DFT results

Ca₂MgAu₃ in P-3m1 was studied in DFT-r2SCAN, where its calculated band gap Eg equals 0.0 eV. MnFeGe in P-3m1 was studied in DFT-r2SCAN, where its NN Fe–Ge separation equals 2.41 Å, its NN Mn–Fe separation equals 2.62 Å and its first-neighbor distance r(Mn–Mn) equals 2.66 Å.